Computed values

Within HSE06 on r2SCAN geometries, an O atom (bonded to 2 In and 2 Zn; 2.48 Å from the defect) at an O vacancy holding one H (charge -1; as H on metal; the missing O was bonded to 2 In, 1 Ga and 1 Zn; nearest metals Ga at 1.9 Å, Zn at 1.9 Å, In at 2.1 Å, In at 2.3 Å and In at 3.7 Å) in amorphous multicomponent oxide with In, Ga and Zn cations in a mole ratio of 3:1:2 (remark: such values missed their lab check; a learned potential made the glass; metals trap two of the electrons, and in HSE06 such forms are almost never as stable as charge +1) is found to have a ¹⁷O quadrupole coupling constant (C_Q) of -2.59 MHz. An O atom (bonded to 3 In; 3.74 Å from the defect) at an O vacancy holding one H (charge -1; as H on metal; the missing O was bonded to 1 In, 1 Ga and 2 Zn; nearest metals Zn at 1.9 Å, Ga at 1.9 Å, In at 2.3 Å, Zn at 2.4 Å and Ga at 3.5 Å) in amorphous InGaZnO4 of low density (5.53 g/cm³) was studied in r²SCAN (remark: such values missed their lab check; a learned potential made the glass; it may ionize in a larger cell; metals trap two of the electrons, and in HSE06 such forms are almost never as stable as charge +1), where its ¹⁷O quadrupole coupling constant (C_Q) equals 5.15 MHz and its quadrupole asymmetry parameter η equals 0.25. An O atom (bonded to 3 In at 2.10 to 2.19 Å) in am-In2O3 (sample 4, generated by quenching, no defect introduced) was studied in LAK on r2SCAN geometries (remark: such values missed their lab check; a learned potential made the glass), where its ¹⁷O quadrupole coupling constant (C_Q) equals 4.26 MHz. An O atom (bonded to 3 In and 1 Ga; 3.32 Å from the defect) at an O vacancy (charge +2; the missing O was bonded to 2 In and 1 Ga; nearest metals In at 2.0 Å, In at 2.2 Å, Ga at 2.3 Å, In at 3.6 Å and Zn at 3.8 Å) in amorphous In-Ga-Zn oxide (In:Ga:Zn = 10:1:1) was studied in r²SCAN (remark: such values missed their lab check; a learned potential made the glass; includes a lasting rearrangement of the glass), where its ¹⁷O quadrupole coupling constant (C_Q) equals 1.37 MHz and its quadrupole asymmetry parameter η equals 0.76. An O atom (bonded to 2 In and 1 Ga; 1.62 Å from the defect) at interstitial H (charge -1; as a hydroxyl; nearest metals In at 2.4 Å, In at 2.6 Å, In at 2.7 Å, In at 2.8 Å and Ga at 3.1 Å) in amorphous In-Ga oxide (In:Ga = 2:1) was studied in r²SCAN (remark: such values missed their lab check; a learned potential made the glass; metals trap two of the electrons, and in HSE06 such forms are almost never as stable as charge +1), where its ¹⁷O quadrupole coupling constant (C_Q) equals -2.94 MHz and its quadrupole asymmetry parameter η equals 0.36. Within r²SCAN, an O atom (bonded to 1 Ga and 3 Zn at 1.86 to 2.19 Å) in amorphous Ga-Zn-O with Ga:Zn = 1:5 (sample 1, generated by quenching, no defect introduced) (remark: such values missed their lab check; a learned potential made the glass) is found to have a ¹⁷O quadrupole coupling constant (C_Q) of -2.20 MHz and a quadrupole asymmetry parameter η of 0.61. An O atom (bonded to 3 In; 2.81 Å from the defect) at an O vacancy holding one H (charge +1; as H on metal; the missing O was bonded to 3 In and 1 Zn; nearest metals Zn at 1.8 Å, In at 2.2 Å, In at 2.3 Å, In at 2.5 Å and In at 3.6 Å) in amorphous multicomponent oxide with In, Ga and Zn cations in a mole ratio of 5:1:3 was studied in HSE06 on r2SCAN geometries (remark: such values missed their lab check; a learned potential made the glass), where its ¹⁷O quadrupole coupling constant (C_Q) equals 5.14 MHz. An O atom (bonded to 3 In and 1 Zn; 3.35 Å from the defect) at an O vacancy (charge +2; the missing O was bonded to 3 In and 1 Zn; nearest metals Zn at 2.1 Å, In at 2.2 Å, In at 2.5 Å, In at 2.7 Å and Zn at 3.4 Å) in amorphous In-Zn-O with In:Zn = 1:1 was studied in HSE06 on r2SCAN geometries (remark: such values missed their lab check; a learned potential made the glass), where its ¹⁷O quadrupole coupling constant (C_Q) equals -5.04 MHz. An O atom (bonded to 2 In and 1 Zn; 3.33 Å from the defect) at interstitial H (charge +1; as a hydroxyl; nearest metals In at 2.4 Å, In at 2.5 Å, Ga at 2.6 Å, In at 2.8 Å and In at 3.0 Å) in amorphous multicomponent oxide with In, Ga and Zn cations in a mole ratio of 2:1:1 was studied in HSE06 on r2SCAN geometries (remark: such values missed their lab check; a learned potential made the glass), where its ¹⁷O quadrupole coupling constant (C_Q) equals 4.65 MHz. Within HSE06 on r2SCAN geometries, an O atom (bonded to 2 In and 2 Zn; 2.95 Å from the defect) at an O vacancy (charge 0; the missing O was bonded to 2 In, 1 Ga and 1 Zn; nearest metals Ga at 1.6 Å, In at 1.8 Å, Zn at 2.3 Å, In at 2.7 Å and In at 3.5 Å) in amorphous multicomponent oxide with In, Ga and Zn cations in a mole ratio of 5:1:6 (remark: such values missed their lab check; a learned potential made the glass) is found to have a ¹⁷O quadrupole coupling constant (C_Q) of 2.90 MHz. Within HSE06 on r2SCAN geometries, an O atom (bonded to 4 Zn at 1.98 to 2.01 Å) in amorphous In-Zn-O with In:Zn = 1:3 (sample 2, generated by quenching, no defect introduced) (remark: such values missed their lab check; a learned potential made the glass) is found to have a ¹⁷O quadrupole coupling constant (C_Q) of 1.76 MHz. An O atom (bonded to 2 In and 1 Ga at 1.90 to 2.15 Å) in amorphous multicomponent oxide with In, Ga and Zn cations in a mole ratio of 3:1:1 (sample 2, generated by quenching, no defect introduced) was studied in LAK on r2SCAN geometries (remark: such values missed their lab check; a learned potential made the glass), where its ¹⁷O quadrupole coupling constant (C_Q) equals 5.20 MHz. Within HSE06 on r2SCAN geometries, an O atom (bonded to 1 In, 2 Ga and 1 Zn at 1.89 to 2.30 Å) in amorphous multicomponent oxide with In, Ga and Zn cations in a mole ratio of 1:3:2 (sample 7, generated by quenching, no defect introduced) (remark: such values missed their lab check; a learned potential made the glass; the sign means little, as η is near 1) is found to have a ¹⁷O quadrupole coupling constant (C_Q) of 1.76 MHz. Within HSE06 on r2SCAN geometries, an O atom (bonded to 2 In and 1 Ga; 3.64 Å from the defect) at an O vacancy holding two H (charge +2; as one H on metal and a hydroxyl; the missing O was bonded to 3 In and 1 Zn; nearest metals In at 2.0 Å, Zn at 2.1 Å, In at 2.3 Å, In at 2.7 Å and Ga at 3.1 Å) in amorphous multicomponent oxide with In, Ga and Zn cations in a mole ratio of 4:2:3 (remark: such values missed their lab check; a learned potential made the glass) is found to have a ¹⁷O quadrupole coupling constant (C_Q) of 4.24 MHz. An O atom (bonded to 4 In; 3.91 Å from the defect) at interstitial H (charge -1; as a hydroxyl; nearest metals Ga at 2.5 Å, Ga at 2.5 Å, In at 2.5 Å, In at 2.6 Å and In at 2.7 Å) in amorphous In-Ga-O with In:Ga = 3:1 was studied in r²SCAN (remark: such values missed their lab check; a learned potential made the glass; metals trap two of the electrons, and in HSE06 such forms are almost never as stable as charge +1), where its ¹⁷O quadrupole coupling constant (C_Q) equals -1.76 MHz and its quadrupole asymmetry parameter η equals 0.82. Within r²SCAN, an O atom (bonded to 1 In and 2 Ga; 2.86 Å from the defect) at an O vacancy holding two H (charge 0; as two H on metals; the missing O was bonded to 1 In and 2 Ga; nearest metals Ga at 1.8 Å, In at 2.1 Å, Ga at 2.9 Å, Ga at 3.0 Å and Ga at 3.3 Å) in amorphous In-Ga-O with In:Ga = 1:1 (remark: such values missed their lab check; a learned potential made the glass; includes a lasting rearrangement of the glass) is found to have a ¹⁷O quadrupole coupling constant (C_Q) of 5.55 MHz and a quadrupole asymmetry parameter η of 0.36. An O atom (bonded to 3 Ga; 3.63 Å from the defect) at an O vacancy holding one H (charge +1; as H on metal; the missing O was bonded to 1 In, 2 Ga and 1 Zn; nearest metals Ga at 2.0 Å, Ga at 2.2 Å, Zn at 2.2 Å, In at 2.6 Å and Ga at 2.9 Å) in amorphous multicomponent oxide with In, Ga and Zn cations in a mole ratio of 2:3:1 was studied in HSE06 on r2SCAN geometries (remark: such values missed their lab check; a learned potential made the glass; includes a lasting rearrangement of the glass), where its ¹⁷O quadrupole coupling constant (C_Q) equals 5.14 MHz. An O atom (bonded to 2 In and 1 Ga; 1.78 Å from the defect) at interstitial H (charge -1; as a hydroxyl; nearest metals In at 2.6 Å, In at 2.8 Å, In at 2.9 Å, Ga at 3.0 Å and In at 3.1 Å) in amorphous multicomponent oxide with In, Ga and Zn cations in a mole ratio of 2:2:1 was studied in HSE06 on r2SCAN geometries (remark: such values missed their lab check; a learned potential made the glass; the structure isn't a minimum in HSE06; metals trap two of the electrons, and in HSE06 such forms are almost never as stable as charge +1; includes a lasting rearrangement of the glass), where its ¹⁷O quadrupole coupling constant (C_Q) equals -4.17 MHz. An O atom (bonded to 3 Ga; to 4 Ga without the defect; 3.02 Å from the defect) at interstitial H (charge -1; as a hydroxyl; nearest metals Ga at 2.6 Å, Ga at 2.6 Å, Ga at 2.8 Å, Ga at 2.8 Å and Ga at 2.9 Å) in am-Ga2O3 was studied in LAK on r2SCAN geometries (remark: such values missed their lab check; a learned potential made the glass; metals trap two of the electrons, and in HSE06 such forms are almost never as stable as charge +1), where its ¹⁷O quadrupole coupling constant (C_Q) equals -3.27 MHz. An O atom (bonded to 1 In and 2 Ga at 1.83 to 2.19 Å) in amorphous In-Ga-O with In:Ga = 1:2 (sample 2, generated by quenching, no defect introduced) was studied in HSE06 on r2SCAN geometries (remark: such values missed their lab check; a learned potential made the glass), where its ¹⁷O quadrupole coupling constant (C_Q) equals -5.06 MHz. An O atom (bonded to 1 In, 1 Ga and 2 Zn; to 1 In, 1 Ga and 1 Zn without the defect; 3.91 Å from the defect) at interstitial H (charge -1; as a hydroxyl; nearest metals Zn at 2.4 Å, Zn at 2.4 Å, Zn at 2.6 Å, Ga at 2.7 Å and Ga at 2.8 Å) in amorphous multicomponent oxide with In, Ga and Zn cations in a mole ratio of 1:3:6 was studied in r²SCAN (remark: such values missed their lab check; a learned potential made the glass; metals trap two of the electrons, and in HSE06 such forms are almost never as stable as charge +1; includes a lasting rearrangement of the glass; the sign means little, as η is near 1), where its ¹⁷O quadrupole coupling constant (C_Q) equals -3.32 MHz and its quadrupole asymmetry parameter η equals 0.99. An O atom (bonded to 1 In and 3 Zn; 2.60 Å from the defect) at interstitial H (charge -1; as H on metal; nearest metals Zn at 1.7 Å, Zn at 1.8 Å, In at 2.1 Å, Zn at 3.1 Å and Zn at 3.7 Å) in amorphous In-Zn-O with In:Zn = 1:2 was studied in HSE06 on r2SCAN geometries (remark: such values missed their lab check; a learned potential made the glass; usually not the lowest form at this charge), where its ¹⁷O quadrupole coupling constant (C_Q) equals -2.78 MHz. An O atom (bonded to 2 Ga and 1 Zn at 1.84 to 1.94 Å) (the higher in coupling of 2 such) in amorphous multicomponent oxide with In, Ga and Zn cations in a mole ratio of 1:2:1 (sample 4, generated by quenching, no defect introduced) was studied in HSE06 on r2SCAN geometries (remark: such values missed their lab check; a learned potential made the glass), where its ¹⁷O quadrupole coupling constant (C_Q) equals 5.62 MHz. Within LAK on r2SCAN geometries, an O atom (bonded to 1 In and 2 Zn; 3.49 Å from the defect) at interstitial H (charge +1; as a hydroxyl; nearest metals In at 2.5 Å, Zn at 2.5 Å, In at 2.7 Å, In at 2.7 Å and Zn at 2.7 Å) in amorphous multicomponent oxide with In, Ga and Zn cations in a mole ratio of 1:1:2 (remark: such values missed their lab check; a learned potential made the glass) is found to have a ¹⁷O quadrupole coupling constant (C_Q) of -1.84 MHz. Within r²SCAN, an O atom (bonded to 2 Ga and 1 Zn; 2.85 Å from the defect) at interstitial H (charge -1; as a hydroxyl; nearest metals Zn at 2.4 Å, Zn at 2.6 Å, Zn at 2.6 Å, Ga at 2.7 Å and In at 2.7 Å) in amorphous multicomponent oxide with In, Ga and Zn cations in a mole ratio of 1:1:4 (remark: such values missed their lab check; a learned potential made the glass; the structure isn't a minimum in HSE06; it may ionize in a larger cell; metals trap two of the electrons, and in HSE06 such forms are almost never as stable as charge +1) is found to have a ¹⁷O quadrupole coupling constant (C_Q) of 4.40 MHz and a quadrupole asymmetry parameter η of 0.59. An O atom (bonded to 3 Ga; 2.61 Å from the defect) at interstitial H (charge -1; as H on metal; nearest metals Ga at 1.6 Å, Ga at 1.7 Å, Ga at 2.9 Å, Ga at 3.1 Å and Ga at 3.2 Å) in amorphous multicomponent oxide with In, Ga and Zn cations in a mole ratio of 1:4:1 was studied in r²SCAN (remark: such values missed their lab check; a learned potential made the glass; usually not the lowest form at this charge), where its ¹⁷O quadrupole coupling constant (C_Q) equals 4.95 MHz and its quadrupole asymmetry parameter η equals 0.33. An O atom (of a hydroxyl; neighbours In at 2.25 Å (which has 6 O), In at 2.25 Å (6 O), In at 2.45 Å (5 O); H at 0.987 Å; 0.99 Å from the defect) at an O vacancy holding two H (charge +2; as one H on metal and a hydroxyl; the missing O was bonded to 3 In; nearest metals In at 2.1 Å, In at 2.1 Å, In at 2.3 Å, In at 3.4 Å and In at 3.6 Å) in amorphous In-Zn-O with In:Zn = 5:1 was studied in r²SCAN (remark: such values missed their lab check; a learned potential made the glass; includes a lasting rearrangement of the glass), where its ¹⁷O quadrupole coupling constant (C_Q) equals -5.63 MHz and its quadrupole asymmetry parameter η equals 0.80.